Computed values

Within r2SCAN+rVV10, bulk tetragonal (P4mm) PbZr0.5Ti0.5O3 (ordered alloy, stress-free) (remark: not checked against measurements) is found to have a spontaneous polarization normal to (001) of 84.5 μC/cm².